Computed values

formula  space group  case  method  remark  result
gaseous SiH2Et  -  name: ethyldihydridosilicon  CCSD(T)//ωB97X-D3(BJ)  -  adiabatic electron affinity 1.22 eV
bare Cu(111)  -  band of the C-C stretch of CH3 bonded to C (mixed with the rock of CH3 bonded to C; skeletal bend at S bonded to C and two Cu; one mode per cell) at the reacting site after the step EtSH → SEt* + H* (EtSH dissociates at a bond to H), 0.9 nm² cell  GGA-PBEsol  the product may have lower forms  mean length of the bonds involved in the stretch 1.509 Å
α-AlF$_{3}$ (11$\bar{2}$0)  -  reaction AlH3* → Al vacancy + AlH3(g) at a top Al atom (originally bonded to 5 F), 1.39 nm² cell  r²SCAN+rVV10  not checked against measurements; a state may be metastable  desorption energy (E$_{des}$) of the etch product 3.12 eV
SiH$_{3}$ overlayer on tetragonal WSi$_{2}$(112) with Si termination  -  1.24 nm² cell  r²SCAN+rVV10//rev-vdW-DF2  not checked against measurements; at best metastable in rev-vdW-DF2  integral formation energy per adsorbate at 0.8 nm⁻², SiH$_{4}$(g)/H$_{2}$(g) references -0.90 eV
gaseous [GaCl2(SH)]2  -  -  PBE0-D3(BJ)  -  permanent dipole moment 0.06 D; energy of the highest-lying occupied molecular orbital -9.08 eV; theoretical E$_{LUMO}$ − E$_{HOMO}$ 7.19 eV; zero-point vibrational correction 69.6 kJ/mol; standard entropy S° at 298 K 495 J/(mol K); harmonic frequency of the strongest IR band 446 cm⁻¹
non-crystalline In-Zn oxide of metal composition In:Zn = 1:1  -  Zn atom (bonded to 4 O; 2.39 Å from the defect) at interstitial H (charge -1; as a hydroxyl; nearest metals Zn at 2.4 Å, Zn at 2.6 Å, Zn at 2.7 Å, Zn at 2.7 Å and Zn at 2.9 Å)  r²SCAN  not checked against measurements; a learned potential made the glass; it may ionize in a larger cell; metals trap two of the electrons, and in HSE06 such forms are almost never as stable as charge +1; includes a lasting rearrangement of the glass; without the cell's charged background, about 0.2 eV higher per unit of positive charge; with the core hole its sign may differ  initial-state Zn 1s binding energy relative to the average for zinc in the defect-free film 0.16 eV; defect-induced initial-state shift in the Zn 1s binding energy of the same atom 0.35 eV
freestanding polar orthorhombic (Pmn2_1) HfO$_{2}$ (010) slab with 2 cation layers  -  indexed on a 3.4 × 5.1 × 3.8 Å cell, bare  r²SCAN+rVV10  not checked against measurements  relative polar displacement (film center/bulk, along P$_{bulk}$) 92 %; size of the in-plane polar shift between the cation and anion sublattices in the middle of the film 0.290 Å; magnitude of the relative cation–anion displacement along the surface normal in the middle of the slab 0.000 Å
amorphous In-Ga-Zn oxide (In:Ga:Zn = 1:1:2)  -  O atom (bonded to 3 In and 1 Ga at 1.88 to 2.36 Å), defect-free, quenched sample 2  r²SCAN with semicore states  such values missed their lab check; a learned potential made the glass  ¹⁷O QCC (C_Q) 1.63 MHz
Mo/N-terminated β-Mo$_{2}$N(001) with adsorbed CH$_{3}$O  -  -  rev-vdW-DF2  this method missed its lab check  ΔE$_{f}$ (vs. CH$_{4}$(g), H$_{2}$O(g), H$_{2}$(g)) -0.05 eV
N vacancy near the Si$_{3}$N$_{4}$/polar-GaN interfaces  -  5.3 Å into the amorphous Si3N4 from interface 2, the N face, (000-1), of GaN against Si3N4, at a site bonded to 3 Si  HSE06  one site in one model; this method missed its lab check  a$_{iso}$ (29Si, atom with the most spin, q = +2) -802.0 MHz
gas-phase negative ion formation via e⁻ + TiHCl → TiH + Cl⁻  -  -  ωB97M-V//ωB97X-D3(BJ)  not checked against measurements  thermochemical onset at 0 K 1.32 eV
one adsorbed Mo atom at a step along the close-packed direction of Mo(110) with an alternating Mo–Zn edge  -  -  r²SCAN+rVV10  this method missed its lab check on metal adatoms; the slab's magnetism may be an artefact; the added element's arrangement is assumed; one such structure, met by chance  atomic adsorption energy with respect to the isolated atom, once incorporated into or reconstructing the surface -5.857 eV
zinc-blende GaAs  F-43m  Cr on Ga's site, charge -1, 4 unpaired electrons  r²SCAN  rough, as its electronic state depends on the k-points; sensitive to a small gap between the defect's levels  harmonic chromium–arsenic stretch constant for the 3 closest arsenic atoms 6.1 eV/Å²; Cr–As stretching force constant for the 4th nearest As atom 5.7 eV/Å²
Ti(NMe2)4 adsorbed on AlN(0001), with NH2 on three in four of the top Al atoms and NH3 on the rest  -  coverage 1.00 per nm², intact  r²SCAN+rVV10  the slab has an unscreened polarization field  slab deformation energy 0.01 eV; ΔE$_{def}$ of the adsorbate 0.08 eV; interaction energy between the deformed adsorbate and the deformed surface -0.78 eV; change in nonlocal dispersion energy on adsorption -0.57 eV
the reaction CHCCHC* + O* → CCHCC* + OH* on Ir(211)  -  -  harmonic transition-state theory on rev-vdW-DF2  this method missed its lab check on barriers  lg(k$_{f}$/s⁻¹) at 200 °C, site-normalised, unit coverages -3.6; lg(k$_{f}$/s⁻¹) at 300 °C, site-normalised, unit coverages -0.7; lg(k$_{f}$/s⁻¹) at 400 °C, site-normalised, unit coverages 1.4; log10 k$_{b}$ (s⁻¹ per site, unit coverages) at 300 °C 2.6
M-phase (P21/c) ZrO$_{2}$ (010) film with 5 layers of metal ions and vacuum on both sides  -  bare  r²SCAN on r²SCAN+rVV10 geometries  not checked against measurements; it may have no barrier to the lower form; only metastable  specific surface energy (mean of both faces) 1.74 J/m2; energy above the bulk monoclinic (P21/c) polymorph 580.9 meV per cation; magnitude of the vacuum-level offset between the two faces 0.16 eV
epsilon-tantalum(III) nitride  P$\bar{6}$2m  r2SCAN structure  HSE06 + Boltzmann transport with a constant mean free path  the same calculation in r2SCAN missed its lab check; the mean Hall coefficient's sign depends on the scattering that is assumed  low-field ordinary Hall constant at 295 K for a field applied along the a direction (positive if hole-like) -0.148 ×10⁻¹⁰ m³/C; weak-field ordinary Hall constant at 295 K for a c-axis field (positive if hole-like) -3.84 ×10⁻¹⁰ m³/C; directional mean of the ordinary Hall coefficient for ω$_{cτ}$ ≪ 1 at 295 K (R$_{H}$ < 0 for electrons) -1.38 ×10⁻¹⁰ m³/C
the reaction SiH2I* → SiH2* + I* on Ni/Si-terminated NiSi(111)  -  -  rev-vdW-DF2  this method missed its lab check  E$_{TS}$ − E$_{IS}$, with the adsorbed reactant as initial state 0.18 eV
the gas-phase reaction HfF4 + H2O → HfF3(OH) + HF  -  -  PBE0-D3(BJ)  -  imaginary frequency of the transition state (absolute value) 359 cm⁻¹; breaking O-H bond length in the transition state 1.289 Å; breaking Hf-F bond length in the transition state 2.239 Å; internuclear distance of the partially formed F-H bond in the activated complex 1.076 Å; internuclear distance of the partially formed Hf-O bond in the activated complex 2.054 Å
clean TiN(100)  -  C atom (bonded to 3 H and O; one of 4 alike) of intact adsorbed Hf(OMe)4, coverage 0.86 per nm²  r²SCAN ΔSCF on r²SCAN+rVV10 geometries  its lab check passed, but had no case like this  BE(C 1s) relative to the Fermi edge with single-line experimental calibration 287.34 eV
O-site vacancy in amorphous quaternary In–Ga–Zn–O, In:Ga:Zn = 1:4:1  -  mean over sites  DD-PBE0  a learned potential made the glass; may be too deep; leaves out levels buried in the valence band, so may be too shallow; some of its traps are shallow in r2SCAN, and may ionise in a larger cell  occupied defect Kohn–Sham eigenvalue relative to the CBM, charge 0 -2.98 eV
gas-phase negative ion formation via e⁻ + WFCl$_{4}$ → WCl$_{4}$ + F⁻  -  -  r²SCAN-D4//ωB97X-D3(BJ)  not checked against measurements  thermochemical onset at 0 K 1.21 eV
scandium-doped wurtzite AlN (16.7% of cation sites) with dopants filling consecutive basal planes in turn  -  stress-free, Al40Sc8N48 cell  LDA  the same calculation in r2SCAN+rVV10 missed its lab check  k_t² 9.4 %
boron monophosphide  F$\bar{4}$3m  slip by 1/6[11$\bar{2}$] on the (111) plane, in the glide set, beside an intrinsic fault, as in twinning  r²SCAN  -  magnitude of the slip vector 1.852 Å
the gas-phase dissociation AsOCl2 → AsOCl + Cl  -  -  r²SCAN-D4//ωB97X-D3(BJ)  not checked against measurements  0 K bond dissociation energy 1.52 eV
the asymmetric 49.1° tilt grain boundary about [111], (0 1 -1)/(-4 5 -1) in fcc Rh  -  -  LAK + Landauer transport  the same calculation in r2SCAN missed its lab check; a form of nearly equal energy has another resistance  AR 0.398 fΩ m²; mean electron reflection probability for incidence from the (0 1 $\bar{1}$) grain 47.9 %; mean electron reflection probability for incidence from the ($\bar{4}$ 5 $\bar{1}$) grain 48.6 %; area-normalised Landauer conductance, G/A 1.211 ×10¹⁵ S/m²
the gas-phase reaction AsMe2F → AsMe2 + F  -  -  a collision-limit estimate on CCSD(T)//PBE0-D3(BJ)  not checked against measurements  upper-bound log10 k(p→∞) at 200 °C, with k in s⁻¹ -32.2; upper-bound log10 k(p→∞) at 300 °C, with k in s⁻¹ -23.6; upper-bound log10 k(p→∞) at 400 °C, with k in s⁻¹ -17.6
gas-phase dissociative electron attachment e⁻ + GaMeCl → GaCl + CH3⁻  -  -  CCSD(T)//ωB97X-D3(BJ)  not checked against measurements  thermochemical onset at 0 K 0.75 eV
α-cristobalite SiO2(101) with 4.9 single silanols per nm²  -  surface O atom (bonded to Si, and to Hf of the adsorbate; 0.3 Å below the adsorbate-free surface's top heavy atom) beside the adsorbed product of the step Hf-O-H* + Sn(NMe2)4 → Hf-O-Sn(NMe2)3* + HNMe2 (earlier: HfCl4 binds at O-H and loses Cl as HCl, then H2O replaces the grafted group's Cl with OH, releasing HCl (three times)), coverage 0.61 per nm²  PBEsol ΔSCF on r²SCAN+rVV10 geometries  its lab check passed, but had no case like this; the product may have lower forms  O 1s binding energy (referenced to the vacuum level of the adsorbate-free surface, calibrated to one measured line) 536.76 eV; XPS chemical shift of O 1s from the substrate component -1.18 eV
a-Si$_{3}$N$_{4}$ (NH$_{2}$ areal density = 4.3 nm⁻², NH areal density = 4.3 nm⁻²)  -  etch step (*N)3Si(NH2) + HF(g) → (*N)2SiF(NH2) + *NH (HF breaking the Si-N back bond), at the Si that starts bonded to N at 1.72, N at 1.75, N at 1.77 and N at 1.77 Å, whose 1.77 Å bond breaks, 1.16 nm² cell  HSE06-D3(BJ)//r²SCAN+rVV10 with a ωB97M-V cluster correction  not checked against measurements; one patch of a glass that a learned potential made; one site of one small amorphous model; the surface is metastable, as it has a lower form  ΔE$_{ads}$ prior to reaction (< 0 when bound) -0.87 eV
platinum monosilicide  Pnma  Ni on the Si site  PBEsol + defect scattering theory  not checked against measurements; the crystal distorts easily, so it may depend on the cell  Tr(Δρ$_{0}$)/(3c) (c → 0) 14.4 μΩ cm per at.%; Δρ$_{0}$,a/c in the dilute limit 13.3 μΩ cm per at.%; dρ_0,b/dc (c → 0) 13.4 μΩ cm per at.%; Δρ$_{0}$,c per at.% in the dilute limit 16.7 μΩ cm per at.%
bare wurtzite ZnO(10-10)  -  ordered monolayer of the thiol C8H18S (R-SH → RS* + H*, R = octyl, H* on a surface anion), 4.47 molecules per nm², 3 per cell  rev-vdW-DF2  this kind of calculation missed its lab check; such tilts were far too large  average chain tilt angle with respect to the surface normal 35 deg